Compound, Space group, System, Functional, Energy of substitution [eV]
WGe2, I4/mmm, "Zr substituting for W, 1 in 9", DFT (r2SCAN), -1.38